Cd3GeS4 (R3m)
functional: DFT-r2SCAN
remark: doubtful: it includes the strain energy of another functional's geometry
ΔH_mix relative to GeS (R3m) and CdS (R3m): -10.21 meV/atom